Simulation summary

Crystal	Symmetry	Method	Result
Ca2MgI6	P-31m	HSE06	theoretical smallest direct band-gap energy Eg,dir 3.62 eV; theoretical band gap in the presence of spin-orbit coupling 3.15 eV
Ba2Sm2ZnMn2FeO10	P-4m2	r2SCANh	ΔEf -2.73 eV per atom